H at an interstitial site in amorphous In-Ga oxide (In:Ga = 2:1 at. ratio), sample mean; DD-PBE0 + transition-state theory with r2SCAN prefactors (remark: a learned potential made the glass; the activation energy is too high, to judge by measurements); Arrhenius E_a of defect diffusivity D, charge +1, 100–400 °C: 1.31 eV
H interstitial in 2:2:1 (In:Ga:Zn) amorphous In-Ga-Zn oxide, 168-atom supercell, sample 5; HSE06 (relaxed in HSE06) + transition-state theory with r2SCAN prefactors (remark: a learned potential made the glass; the activation energy is too high, to judge by measurements); Arrhenius E_a of defect diffusivity D, charge +1, 100–400 °C: 1.26 eV; log10 of the diffusion prefactor in cm²/s (charge +1, 100 to 400 °C): -0.8
oxygen vacancy in amorphous In–Ga–Zn–O (In:Ga:Zn = 1:2:1), 171-atom supercell, sample 6; HISS + transition-state theory with r2SCAN prefactors (remark: a learned potential made the glass; not checked against measurements); Arrhenius E_a of defect diffusivity D, charge +2, 100–400 °C: 1.57 eV; log10 of the diffusion prefactor in cm²/s (charge +2, 100 to 400 °C): -0.8
H at an interstitial site in amorphous In-Ga oxide (In:Ga = 1:1 at. ratio), 180-atom supercell, sample 3; HISS + transition-state theory with r2SCAN prefactors (remark: a learned potential made the glass; the activation energy is too high, to judge by measurements; the highest saddle's energy is only estimated); Arrhenius E_a of defect diffusivity D, charge +1, 100–400 °C: 1.40 eV; log10 of the diffusion prefactor in cm²/s (charge +1, 100 to 400 °C): -0.7
interstitial H in loosely packed, low-density amorphous InGaZnO4 (5.24 g/cm³), 168-atom supercell, sample 1; DD-PBE0 + transition-state theory with r2SCAN prefactors (remark: a learned potential made the glass; the activation energy is too high, to judge by measurements); Arrhenius E_a of defect diffusivity D, charge +1, 100–400 °C: 1.20 eV; log10 of the diffusion prefactor in cm²/s (charge +1, 100 to 400 °C): -0.8
hydrogen interstitial in a-Ga2O3, 180-atom supercell, sample 8; DD-PBE0 + transition-state theory with r2SCAN prefactors (remark: a learned potential made the glass; the activation energy is too high, to judge by measurements); Arrhenius E_a of defect diffusivity D, charge +1, 100–400 °C: 1.28 eV; log10 of the diffusion prefactor in cm²/s (charge +1, 100 to 400 °C): -1.9
oxygen vacancy in amorphous In–Ga–Zn–O (In:Ga:Zn = 2:3:1), 174-atom supercell, sample 3; r2SCAN + transition-state theory (remark: a learned potential made the glass; not checked against measurements); Arrhenius E_a of defect diffusivity D, charge +2, 100–400 °C: 1.33 eV; log10 of the diffusion prefactor in cm²/s (charge +2, 100 to 400 °C): -2.6
interstitial H in amorphous In-Ga-Zn oxide (In:Ga:Zn = 2:1:2), mean over samples; HISS + transition-state theory with r2SCAN prefactors (remark: a learned potential made the glass; the activation energy is too high, to judge by measurements); Arrhenius E_a of defect diffusivity D, charge +1, 100–400 °C: 1.39 eV
oxygen vacancy in amorphous In–Ga–Zn–O (In:Ga:Zn = 3:1:1), 168-atom supercell, sample 5; DD-PBE0 + transition-state theory with r2SCAN prefactors (remark: a learned potential made the glass; not checked against measurements; corrected for the glass's own relaxation); Arrhenius E_a of defect diffusivity D, charge +2, 100–400 °C: 0.85 eV; log10 of the diffusion prefactor in cm²/s (charge +2, 100 to 400 °C): -2.5
H interstitial in 4:1:1 (In:Ga:Zn) amorphous In-Ga-Zn oxide, 174-atom supercell, sample 2; HSE06 + transition-state theory with r2SCAN prefactors (remark: a learned potential made the glass; the activation energy is too high, to judge by measurements); Arrhenius E_a of defect diffusivity D, charge +1, 100–400 °C: 1.21 eV; log10 of the diffusion prefactor in cm²/s (charge +1, 100 to 400 °C): -1.9
H at an interstitial site in amorphous In-Ga oxide (In:Ga = 1:2 at. ratio), 180-atom supercell, sample 3; HSE06 (relaxed in HSE06) + transition-state theory with r2SCAN prefactors (remark: a learned potential made the glass; the activation energy is too high, to judge by measurements); Arrhenius E_a of defect diffusivity D, charge +1, 100–400 °C: 1.17 eV; log10 of the diffusion prefactor in cm²/s (charge +1, 100 to 400 °C): -1.1
H interstitial in 1:1:4 (In:Ga:Zn) amorphous In-Ga-Zn oxide, 156-atom supercell, sample 5; r2SCAN + transition-state theory (remark: a learned potential made the glass; the activation energy is too high, to judge by measurements); Arrhenius E_a of defect diffusivity D, charge +1, 100–400 °C: 1.26 eV; log10 of the diffusion prefactor in cm²/s (charge +1, 100 to 400 °C): -0.8
H interstitial in 5:1:6 (In:Ga:Zn) amorphous In-Ga-Zn oxide, 162-atom supercell, sample 4; HSE06 (relaxed in HSE06) + transition-state theory with r2SCAN prefactors (remark: a learned potential made the glass; the activation energy is too high, to judge by measurements); Arrhenius E_a of defect diffusivity D, charge +1, 100–400 °C: 1.00 eV; log10 of the diffusion prefactor in cm²/s (charge +1, 100 to 400 °C): -1.5
oxygen vacancy in amorphous In–Ga–Zn–O (In:Ga:Zn = 4:2:3), 168-atom supercell, sample 3; HSE06 (relaxed in HSE06) + transition-state theory with r2SCAN prefactors (remark: a learned potential made the glass; not checked against measurements; corrected for the glass's own relaxation); Arrhenius E_a of defect diffusivity D, charge +2, 100–400 °C: 1.70 eV; log10 of the diffusion prefactor in cm²/s (charge +2, 100 to 400 °C): 0.1
oxygen vacancy in amorphous In–Zn–O (In:Zn = 1:1), 162-atom supercell, sample 2; DD-PBE0 + transition-state theory with r2SCAN prefactors (remark: a learned potential made the glass; not checked against measurements); Arrhenius E_a of defect diffusivity D, charge +2, 100–400 °C: 1.32 eV; log10 of the diffusion prefactor in cm²/s (charge +2, 100 to 400 °C): -2.6
H at an interstitial site in amorphous In-Zn oxide (In:Zn = 1:3 at. ratio), 153-atom supercell, sample 6; HISS + transition-state theory with r2SCAN prefactors (remark: a learned potential made the glass; the activation energy is too high, to judge by measurements; the highest saddle's energy is only estimated); Arrhenius E_a of defect diffusivity D, charge +1, 100–400 °C: 1.36 eV; log10 of the diffusion prefactor in cm²/s (charge +1, 100 to 400 °C): -1.8
hydrogen interstitial in a-In2O3, sample mean; r2SCAN + transition-state theory (remark: a learned potential made the glass; the activation energy is too high, to judge by measurements); Arrhenius E_a of defect diffusivity D, charge +1, 100–400 °C: 1.29 eV
oxygen vacancy in amorphous In–Zn–O (In:Zn = 1:5), sample mean; r2SCAN + transition-state theory (remark: a learned potential made the glass; not checked against measurements); Arrhenius E_a of defect diffusivity D, charge +2, 100–400 °C: 1.20 eV
an O vacancy in amorphous In-Ga-Zn oxide (In:Ga:Zn = 5:1:3), 168-atom sample no. 1; HSE06 + transition-state theory with r2SCAN prefactors (remark: a learned potential made the glass; not checked against measurements; a lower path may be missing); Arrhenius E_a of defect diffusivity D, charge +2, 100–400 °C: 1.20 eV; log10 of the diffusion prefactor in cm²/s (charge +2, 100 to 400 °C): -3.0
H at an interstitial site in amorphous Ga-Zn oxide (Ga:Zn = 1:5 at. ratio), 150-atom supercell, sample 1; HSE06 (relaxed in HSE06) + transition-state theory with r2SCAN prefactors (remark: a learned potential made the glass; the activation energy is too high, to judge by measurements); Arrhenius E_a of defect diffusivity D, charge +1, 100–400 °C: 1.42 eV; log10 of the diffusion prefactor in cm²/s (charge +1, 100 to 400 °C): -0.6
oxygen vacancy in amorphous In–Ga–Zn–O (In:Ga:Zn = 1:4:1), 174-atom supercell, sample 6; HSE06 + transition-state theory with r2SCAN prefactors (remark: a learned potential made the glass; not checked against measurements; the highest saddle's energy is only estimated); Arrhenius E_a of defect diffusivity D, charge +2, 100–400 °C: 1.64 eV; log10 of the diffusion prefactor in cm²/s (charge +2, 100 to 400 °C): -1.5
oxygen vacancy in amorphous In–Zn–O (In:Zn = 5:1), 174-atom supercell, sample 4; r2SCAN + transition-state theory (remark: a learned potential made the glass; not checked against measurements; corrected for the glass's own relaxation); Arrhenius E_a of defect diffusivity D, charge +2, 100–400 °C: 1.32 eV; log10 of the diffusion prefactor in cm²/s (charge +2, 100 to 400 °C): -0.9
H at an interstitial site in amorphous Ga-Zn oxide (Ga:Zn = 1:1 at. ratio), 162-atom supercell, sample 5; r2SCAN + transition-state theory (remark: a learned potential made the glass; the activation energy is too high, to judge by measurements); Arrhenius E_a of defect diffusivity D, charge +1, 100–400 °C: 0.96 eV; log10 of the diffusion prefactor in cm²/s (charge +1, 100 to 400 °C): -2.1
interstitial H in amorphous In-Ga-Zn oxide (In:Ga:Zn = 3:1:2), 168-atom sample no. 7; HSE06 + transition-state theory with r2SCAN prefactors (remark: a learned potential made the glass; the activation energy is too high, to judge by measurements); Arrhenius E_a of defect diffusivity D, charge +1, 100–400 °C: 1.38 eV; log10 of the diffusion prefactor in cm²/s (charge +1, 100 to 400 °C): -0.5